Pr4Ni3C5 (C2/m) / r2SCAN, from the optical spectrum / plasma energy of the free electrons 2.12 eV
Ca3Au (Pnma) / r2SCAN, with independent particles / film's extinction coefficient k at 248 nm 1.00 / film's refractive index n at 248 nm 1.70